Computed values

Q: What does r2SCAN+rVV10 give for orthorhombic Li4Ba3Bi4 (Immm)?
A: The density of states at the Fermi level with spin-orbit coupling is 0.16 per eV per atom.

Task: estimate the DFT (r2SCAN) result for cubic CaCu4Au (F-43m).
Answer: density of states at the Fermi level with spin-orbit coupling 0.41 per eV per atom

Q: What does DFT (r2SCAN) give for monoclinic RhPt2Bi4 (C2/m)?
A: The density of states at the Fermi level with spin-orbit coupling is 0.48 per eV per atom.

Task: estimate the DFT (r2SCAN) result for Co2Pt (I4/mmm).
Answer: density of states at the Fermi level with spin-orbit coupling 0.78 per eV per atom and binding energy per atom relative to free atoms (SOC included) 4.85 eV/atom

Task: estimate the DFT (r2SCAN) result for triclinic CaAu6Sn (P-1).
Answer: density of states at the Fermi level with spin-orbit coupling 0.34 per eV per atom

Q: What does DFT (r2SCAN) give for HfNiRuZn (Pmmm)?
A: The density of states at the Fermi level with spin-orbit coupling is 0.18 per eV per atom and the binding energy per atom relative to free atoms (SOC included) is 5.01 eV/atom.

Task: estimate the DFT (r2SCAN) result for monoclinic SrRh2Sb2 (C2/m).
Answer: density of states at the Fermi level with spin-orbit coupling 0.37 per eV per atom

Task: estimate the DFT (r2SCAN) result for monoclinic Re2SbO6 (C2/c).
Answer: density of states at the Fermi level with spin-orbit coupling 0.27 per eV per atom

Q: What does DFT (r2SCAN) give for tetragonal Ni12Al3Sn (P4/mmm)?
A: The density of states at the Fermi level with spin-orbit coupling is 0.57 per eV per atom.

Task: estimate the DFT (r2SCAN) result for Sr2IrIn (Amm2).
Answer: density of states at the Fermi level with spin-orbit coupling 0.49 per eV per atom

Q: What does DFT (r2SCAN) give for monoclinic Ti2Ta4In3C3 (C2/c)?
A: The density of states at the Fermi level with spin-orbit coupling is 0.28 per eV per atom.

Task: estimate the DFT (r2SCAN) result for orthorhombic CaPt2Al4 (Pnma).
Answer: density of states at the Fermi level with spin-orbit coupling 0.36 per eV per atom and binding energy per atom relative to free atoms (SOC included) 4.73 eV/atom

Q: What does DFT (r2SCAN) give for monoclinic Ag2Ir3O8 (C2/m)?
A: The density of states at the Fermi level with spin-orbit coupling is 0.61 per eV per atom.

Q: What does DFT (r2SCAN) give for orthorhombic HfTi2Rh (Immm)?
A: The density of states at the Fermi level with spin-orbit coupling is 0.76 per eV per atom and the binding energy per atom relative to free atoms (SOC included) is 5.63 eV/atom.

Q: What does r2SCAN+rVV10 give for rhombohedral Sn3As2Te6 (R-3m)?
A: The density of states at the Fermi level with spin-orbit coupling is 0.03 per eV per atom.

Task: estimate the DFT (r2SCAN) result for rhombohedral Ca4Pd2Pt (R-3m).
Answer: density of states at the Fermi level with spin-orbit coupling 0.50 per eV per atom